Calculated properties

reduced-density amorphous InGaZnO$_{4}$ (ρ = 4.75 g cm⁻³), O atom (bonded to 2 In, 1 Ga and 1 Zn at 1.91 to 2.27 Å), sample 4, generated by quenching, no defect introduced | r2SCAN with semicore states (remark: such values missed their lab check; a learned potential made the glass) | electric quadrupole coupling constant C_Q of the O-17 nucleus: 2.02 MHz